r2SCAN, quasi-harmonic to first order gives barium hafnium zirconium oxide (Ba2HfZrO6) (space group Fm-3m) an α_V/3 at 300 K (r2SCAN) of 5.9 ppm/°C, a r2SCAN average linear TEC in the range 300–1000 K of 6.8 ppm/°C, a Grüneisen γ (300 K, r²SCAN) of 1.25 and an α_V B_T (300 K, r²SCAN) of 2.93 MPa/K.
r2SCAN+U gives Cu3V2O8 (space group P21/c) a maximum on-site magnetic moment of 0.71 μB, a μ_0M of 0.00 T and a magnetic energy difference ΔE = E_other − E_FM (lowest-energy other order) of -8 meV per magnetic atom.
HSE06 predicts that BBePS (space group Pmn2_1) has a total magnetic moment per atom of 0.0 μB per atom.
optB86b-vdW gives GeRuTe (space group Pmn2_1) a formation energy from the elements of -0.2 eV per atom.